First-principles data

| Crystal | Space group | Case | Method | Remark | Isotropic hyperfine coupling constant of ⁶⁷Zn [MHz] | ⁶⁷Zn dipolar hyperfine coupling T (A∥ = a_iso + 2T) [MHz] |
|---|---|---|---|---|---|---|
| wurtzite ZnO | - | V_Zn-Si_Zn complex, charge +2, spin 1, about Cs symmetry, nucleus: Zn with 4 O at 1.94 to 2.00 Å, 2.0 Å from the atom with the most spin, mean of 2 alike, the higher in isotropic coupling's size of 2 such | HSE06 | the isotropic part lacks core polarization | -10.2 | -1.02 |
| InGaZnO4 | P2/m, No. 10 | F_i defect, Ga and Zn ordered in rows, charge 0, spin 1/2, about Cs symmetry, nucleus: Zn with 4 O at 1.96 to 1.99 Å, 3.53 Å from the atom with the most spin, mean of 2 alike | PBEsol on HSE06 geometries | the isotropic part lacks core polarization | -8.43 | 1.19 |